{"compound": "bare amorphous Al₂O₃ substrate", "system": "surface Al atom (bonded to 3 O, and to Cl of the adsorbate; 0.1 Å below the adsorbate-free surface's top heavy atom) beside intact adsorbed TiCl4, coverage 0.90 × 10¹⁴ cm⁻²", "method": "HSE06 ΔSCF on r2SCAN+rVV10 geometries", "remark": "its lab check passed, but had no case like this; one small patch, and a learned potential made the glass; at best metastable, as a reacted form is lower", "Al 2p3/2 CLS relative to the substrate component [eV]": 0.08}